Computed values

Calculations on Ca2Pt3InGa4 (P-4m2, No. 115) with DFT-r2SCAN yield a lattice constant a of 4.229 Å and a lattice constant c of 10.94 Å.